DFT results

| Formula | Space group | Case | Theory | Remark | Result |
|---|---|---|---|---|---|
| dinickel silicide (Ni2Si) | Pnma | Ti atom occupying a Ni lattice site, Ni (4c), 1NN: Si, 2.32 Å | RPBE + defect scattering theory | not checked against measurements | isotropic average of the dilute-limit defect resistivity per at.% 42.3 μΩ cm per at.% |
| isolated neutral Cl–V atom pair | - | lowest electronic state identified | scalar-relativistic r2SCAN | - | highest occupied molecular orbital energy at a separation of 0.5 Å -5.60 eV; highest occupied molecular orbital energy at a separation of 0.6 Å -5.72 eV; highest occupied molecular orbital energy at a separation of 0.7 Å -5.77 eV; highest occupied molecular orbital energy at a separation of 0.8 Å -5.25 eV; highest occupied molecular orbital energy at a separation of 0.9 Å -4.52 eV; highest occupied molecular orbital energy at a separation of 1 Å -4.25 eV |
| gaseous FeBr(CO)⁺ | - | quintet, cation of: bromo(carbonyl)iron | ωB97X-D3(BJ) | - | Hirshfeld charge of the iron atom 0.69 e; Hirshfeld charge of the bromine atom -0.01 e; total Hirshfeld charge of the carbon monoxide ligand 0.33 e; Hirshfeld N_α − N_β for the Fe atom 3.68; Hirshfeld N_α − N_β for the Br atom 0.27; Hirshfeld spin population of the CO ligand 0.05 |
| Ir_6 cluster adsorbed on a freestanding MoS2 monolayer with a top-side S vacancy concentration of 1/16 | - | lowest-energy geometry found, no chemical reaction with the support | PBEsol | the same calculation in r2SCAN+rVV10 missed its lab check; each separated part has a vacancy of its own | cluster binding energy per atom vs. separated adatoms on the surface (positive = bound) -0.02 eV; ΔE of fission into supported clusters of size 4 and 2 -0.55 eV; ΔE of fission into supported clusters of size 3 and 3 -0.65 eV |
| La_Hf defect at the head-to-tail 90° (011) domain wall in Pca21 HfO2 | - | twin variants related by abc → acb, charge state -1, defect coordinates (0, 0, 0) referred to the paraelectric parent cell, one defect in 74 Å² of wall, wall moves by O displacements within the original cation tetrahedra | LDA on r2SCAN+rVV10 geometries | not checked against measurements | domain-wall motion barrier without the defect, for the same wall area 0.088 eV |
| gas-phase reaction HiPr-amd → CH3CH(CH3)NC(CH3)NC(CH3)CH3 + H2 | - | HiPr-amd: N,N'-diisopropylacetamidine | transition-state theory on PBE0-D3(BJ) with Lindemann falloff | the same calculation in ωB97M-V missed its lab check on main-group rates | log₁₀ of the unimolecular rate constant k_uni (s⁻¹) at 300 °C in 100 Pa of N2 -6.9 |
| organosilicate glass (SiCOH) with CH3/Si = 2/3 (Si27C18O45H54 model) | - | reaction Si-O + HBr → Si-Br + H-O of one molecule with one Si-O bond, at one Si–O–Si linkage of 127°, 1.65 Å breaking bond selected for a low-energy saddle point, target Si bonded to 3 O and 1 C, leaving O to 2 Si | r2SCAN on r2SCAN+rVV10 geometries | the same calculation in r2SCAN+rVV10 missed its lab check on reaction energies; the glass is a bond-switching model | energy of the product minus that of the free molecule plus the empty glass 0.35 eV |
| amorphous HfO2 with 6.7 OH per nm² | - | C atom (bonded to H, O and C) of intact adsorbed benzaldehyde, coverage 0.84 per nm² | r2SCAN ΔSCF on r2SCAN+rVV10 geometries | not checked against measurements; one small patch, and a learned potential made the glass; less sure, as electrons probably drifted into a level that the hole pulls down | core-level C 1s binding-energy shift (relative to C bonded to H, O and C in gaseous benzaldehyde) -1.00 eV; final-state (screening) part of the C 1s shift (relative to C bonded to H, O and C in gaseous benzaldehyde) -1.63 eV |
| W(110) surface, no adsorbates or surface termination groups | - | reaction Ru(dmbd)(CO)3 → Ru(dmbd)(CO)2* + CO* (dissociative adsorption; dmbd = 2,3-dimethylbutadiene), 1.13 nm² simulation cell | r2SCAN+rVV10 | not checked against measurements | ΔE_ads before reaction (negative if bound) -5.67 eV; energy change on going from the separated reactants to the product -5.35 eV |
| α-quartz silicon(IV) oxide | - | pair made of an O self-interstitial and an O self-interstitial, charge +1, spin 1/2, about C2 symmetry, nucleus: Si with 4 O at 1.60 to 1.64 Å, 2.75 Å from the atom with the most spin, mean of 2 alike | DD-PBE0 on HSE06 geometries | the isotropic part lacks core polarization | ²⁹Si isotropic hyperfine coupling constant -0.49 MHz; ²⁹Si anisotropic hyperfine parameter b (with A∥ = a + 2b) -0.53 MHz |
| freestanding Hf0.5Zr0.5O2 membrane with (110) faces and 8 cation layers, derived from the polar oIII polymorph (Pca2_1) | - | polar c axis, alternating Hf/Zr planes, 3 × (O → NH) per 37 Å² surface cell on each side | r2SCAN+rVV10 | not checked against measurements | surface energy σ (mean of both faces, relative to the crystal and free NH3 and H2O at 0 K) 3.36 J m-2; E_form referenced to monoclinic P21/c bulk and free molecular NH3 and H2O at 0 K 1005.4 meV per cation; bulk energy of the parent phase with respect to monoclinic P21/c bulk 39.3 meV per cation; ΔE_rxn of the bare slab with NH3, evolving H2O, per O exchanged for NH (negative if exothermic) 1.073 eV |
| amorphous Al2O3 with 7.2 OH/nm² | - | MoCl5 adsorbed on a full inhibitor layer of CF3C2H4SH (bound by CF3C2H4SH + OH* → C3H4SF3* + H2O; 2.7 per nm²), surface cell area 1.11 nm², p = 10 Pa | transition-state theory on HSE06-D3(BJ)//r2SCAN+rVV10 | not checked against measurements; one patch of a glass that a learned potential made; the slab has a lower form; with estimated vibrations | log10(θ) at adsorption-desorption equilibrium for the intact molecule, 400 °C, reactions ignored -1.5 |
| CCN/Ru(0001) | - | - | rev-vdW-DF2 | - | shortest C-Ru distance (adsorbate C, surface Ru) 2.03 angstrom; C–C bond distance in the adsorbate 1.40 angstrom; internal C-N bond length of the adsorbate 1.17 angstrom |
| a-GaZnO (Ga:Zn = 2:1) | - | O atom (bonded to 2 Ga and 2 Zn; to 2 Ga and 1 Zn without the defect; 2.89 Å from the defect) at an O vacancy holding one H (charge -1; as H on metal; the missing O was bonded to 3 Ga; nearest metals Ga at 1.8 Å, Ga at 2.4 Å, Ga at 2.5 Å, Ga at 2.6 Å and Zn at 3.0 Å) | LAK on r2SCAN geometries | such values missed their lab check; a learned potential made the glass; metals trap two of the electrons, and in HSE06 such forms are almost never as stable as charge +1 | C_Q(¹⁷O) 2.37 MHz |
| indium gallium zinc oxide (InGaZnO4) | P2/m | vanadium atom occupying a Ga lattice site, cation-ordered structure, lowest-energy configuration for each charge state | DD-r2SCAN | the supercell may bias an open shell's anisotropy; not checked against measurements | lowest of the three principal elastic dipole components, charge +1, Fermi level pinned to the VBM (positive = lattice dilation) -1.0 eV; intermediate principal value of the elastic dipole tensor (positive = expansive) for charge state +1, Fermi level at the VBM 1.1 eV; largest eigenvalue of the defect force-dipole tensor at charge +1, with the Fermi level at the valence band edge (positive when the defect expands the lattice) 6.5 eV |
| HfO2 in the tetragonal P42/nmc structure with Sc replacing 12.5% of the cations and F replacing 6.25% of the anions | - | relaxed lattice parameters and positions (zero stress), one Hf28Sc4O60F4 SQS, no configurational averaging | r2SCAN+rVV10 | the tetragonal cell is distorted, and is tetragonal only on average | Bader charge of Sc (average) 2.13 e; Bader charge of Hf (average) 2.74 e; Bader charge of O (average) -1.37 e; Bader charge of F (average) -0.81 e |
| La3Ni2B2N3 | I4/mmm | r2SCAN structure | PBEsol + Boltzmann transport with a constant mean free path | the same calculation in r2SCAN missed its lab check; so anisotropic that a polycrystal's value can lie far from the mean | ordinary Hall coefficient for B ∥ a and ω_cτ ≪ 1 at 295 K (R_H < 0 for electrons) -4.09 ×10⁻¹⁰ m³/C; low-field ordinary Hall coefficient R_H at 295 K for B ∥ c -1.36 ×10⁻¹⁰ m³/C; direction-averaged initial slope dρ_H/dB of the ordinary Hall resistivity at 295 K (negative if electron-like) -3.18 ×10⁻¹⁰ m³/C |
| SbF4(H2O)⁻ (aq) | - | distorted square-based pyramid, 2S+1 = 1 | ωB97M-V/SMD//B3LYP-D4 with no outer waters | - | energy of the highest occupied molecular orbital -9.657 eV; LUMO energy (may be a diffuse state) 1.053 eV; ΔE_solv (continuum model) -302.2 kJ/mol; dipole moment (origin at the center of mass) 9.25 D |
| BaTiO3 in its perovskite form | - | (001)-oriented film under +2% biaxial strain, Amm2 phase, pseudocubic axes with a ≤ b | PBEsol | the same calculation in PBEsol on the r2SCAN+rVV10 structure missed its lab check | clamped-ion permittivity ε_∞,a 5.57; optical dielectric constant along the b axis 5.57; c-axis electronic dielectric constant 6.16 |
| beta-trisilicon tetranitride | - | O atom occupying a N lattice site, N position 2c on the triad axis, defect with net charge -1 | HSE06 | its small supercell probably lowers the symmetry | d(O–Si) for the 2 closest Si neighboring O or its starting site 1.63 angstrom; O–Si bond-stretching force constant k (2 closest Si among the neighbours of O and of its original site) 22.7 eV/Å²; distance r(O–Si) to the 3rd nearest of the Si atoms adjacent to O or to its site before relaxation 3.45 angstrom; O–Si stretching force constant for the 3rd nearest Si among the neighbors of O and of its initial site -0.5 eV/Å² |
| gas-phase reaction between RhCl(CO)2 and SiH3 yielding Rh(CO)2 and SiH3Cl by abstraction | - | - | transition-state theory with Eckart tunneling on ωB97M-V//ωB97X-D3(BJ) | not checked against measurements; in ωB97M-V at 300 °C it's limited by collisions, so only an upper bound; overstated, as the saddle lies below the reactants | log10 of the reaction efficiency k/k_coll at 100 °C in the high-pressure limit 0.0; log10 of the reaction efficiency k/k_coll at 200 °C in the high-pressure limit 0.0; log10 of the reaction efficiency k/k_coll at 300 °C in the high-pressure limit 0.0; log10 of the reaction efficiency k/k_coll at 400 °C in the high-pressure limit 0.0 |
| bare (111) face of copper | - | reaction [C4H9S]* + HfCp(NMe2)3 → NMe2* + [C4H9S]Hf(C5H5)(NMe2)2* (HfCp(NMe2)3 = (cyclopentadienyl)tris(dimethylamido)hafnium) at a full inhibitor layer of diethyl sulfide (bound by Et2S → C4H9S* + ½ H2; 2.7 per nm²), less one molecule per cell,, surface cell area 1.48 nm², p = 10 Pa | transition-state theory on rev-vdW-DF2//r2SCAN+rVV10 | not checked against measurements; an unconfirmed saddle; with estimated vibrations | log10 of the forward rate constant from the adsorbed state (s⁻¹) at 250 °C -6.7 |
| C in place of one Si atom 2.6 Å below the Si/Ti-terminated Ti5Si3(0001) surface | - | - | BEEF-vdW on rescaled rev-vdW-DF2 geometries | the same calculation in rev-vdW-DF2 missed its lab check on pure metals | substitution energy of C for Si (C referenced to gas-phase CH4 minus 2 H2, Si to solid Si) 3.01 eV; ΔE_seg (this site minus the equivalent site at 5.1 Å depth) -0.09 eV |
| wurtzite Al0.83Sc0.17N with 2.08% Lu on the cation sublattice | - | relaxed lattice parameters and positions (zero stress), one Al39Sc8LuN48 SQS, no configurational averaging | HSE06 on r2SCAN+rVV10 geometries | this method missed its lab check | calculated energy band gap (counting any defect levels) 5.11 eV |